Calculated properties

DFT (LDA) predicts that Ti3Ta2Nb3C4 (P3m1) (+3.6% biaxial strain in the (0001) plane) has a DOS near E_F (about ±0.4 eV) of 0.791 states/eV per atom.